Computed values

Formula  Space group  Case  Method  Calculated E$_{gap}$ [eV]
C$_{3}$Mo$_{2}$Si$_{3}$W$_{4}$  P3m1, #156  -  LDA  0.0
BeCd$_{3}$S$_{4}$  P$\bar{4}$3m, #215  (001)-plane biaxial strain: +1%, cell clamped out of plane  HSE06  2.7